First-principles data

| crystal | space group | functional | magnetic moment per atom [μB/atom] |
|---|---|---|---|
| barium nickel cobalt oxide Ba2NiCoO6 | #166 | r²SCAN | 0.30 |